PET-OMat-S (machine-learned potential) predicts that orthorhombic CuSnO₂ [Imma, #74] ((100)-plane biaxial strain: +2%) has a volume per atom of 19.1 A^3/atom.